DFT results

At the transition-state theory on optB88-vdW//r2SCAN+rVV10 level, the reaction [C6H5FN]* + HfCl4 → Cl* + [C6H5FN]HfCl3* at a full inhibitor layer of FC6H4NH2 (bound by FC6H4NH2 → C6H5NF* + ½ H2; 2.7 per nm²) on bare W(110) surface (at a gas pressure of 10 Pa, in a 1.48 nm² simulation cell) (remark: not checked against measurements; an unconfirmed saddle; other bonds change too; the product can fall back, so it assumes a further step that takes 1 s; the true top may be higher; with estimated vibrations) shows a base-10 logarithm of the per-site net rate in s⁻¹ at 150 °C, assuming no competing reactions of 4.2 and a base-10 logarithm of the per-site net rate in s⁻¹ at 250 °C, assuming no competing reactions of 4.1. According to transition-state theory on r2SCAN+rVV10, the reaction O-H* + Hf(NO3)4 → O-Hf(NO3)3* + HNO3 at a full inhibitor layer of acetic acid (bound by AcOH + OH* → C2H3O2* + H2O; 6.7 per nm²), less one molecule per cell, on amorphous HfO₂ with 6.7 OH/nm² (at a gas pressure of 10 Pa, in a 1.19 nm² simulation cell) (remark: not checked against measurements; a surface atom is drawn up, over an unknown barrier; from a constrained structure, not a true saddle; one patch of a glass that a learned potential made; with estimated vibrations) has a base-10 logarithm of the per-site net rate in s⁻¹ at 150 °C, assuming no competing reactions of -1.8, a base-10 logarithm of the per-site net rate in s⁻¹ at 250 °C, assuming no competing reactions of -0.6 and a base-10 logarithm of the per-site net rate in s⁻¹ at 350 °C, assuming no competing reactions of -1.1. According to transition-state theory on ωB97M-V//r2SCAN+rVV10, the reaction O-H* + Ru(EtCp)(dmpd) → O-Ru(dmpd)* + EtCpH (Ru(EtCp)(dmpd) = (2,4-dimethylpentadienyl)(ethylcyclopentadienyl)ruthenium) on methylated amorphous SiO2 (a model of SiOCH), with 2.8 Si-CH3 and 1.4 OH per nm² (1.45 nm² cell, gas at 10 Pa) (remark: r2SCAN+rVV10 missed its lab check on sticking probabilities; one patch of a glass that a learned potential made; the slab may have a lower form) has a base-10 logarithm of the per-site net rate in s⁻¹ at 150 °C, assuming no competing reactions of -19.0, a base-10 logarithm of the per-site net rate in s⁻¹ at 250 °C, assuming no competing reactions of -14.6, a base-10 logarithm of the per-site net rate in s⁻¹ at 350 °C, assuming no competing reactions of -11.7 and a base-10 logarithm of the per-site net rate in s⁻¹ at 450 °C, assuming no competing reactions of -9.9. At the transition-state theory on rev-vdW-DF2//r2SCAN+rVV10 level, the reaction [C5H6O2]H* + Ru(acac)2(CO)2 → [C5H6O2]Ru(acac)(CO)2* + Hacac (Ru(acac)2(CO)2 = bis(acetylacetonato)dicarbonylruthenium) at a full inhibitor layer of acetylacetone (enol) (bound by Hacac → C5H7O2* + ½ H2; 2.5 per nm²) on bare Ru(0001) surface (at a gas pressure of 10 Pa, in a 1.57 nm² simulation cell) (remark: not checked against measurements; an unconfirmed saddle; the separated products may be too high; with estimated vibrations) shows a base-10 logarithm of the per-site net rate in s⁻¹ at 150 °C, assuming no competing reactions of -22.0, a base-10 logarithm of the per-site net rate in s⁻¹ at 250 °C, assuming no competing reactions of -18.5 and a base-10 logarithm of the per-site net rate in s⁻¹ at 350 °C, assuming no competing reactions of -16.0.